Computed values

[GGA-PBEsol] VZn3 [Cmcm] (remark: without LO-TO splitting): highest Γ-point phonon frequency = 263 cm⁻¹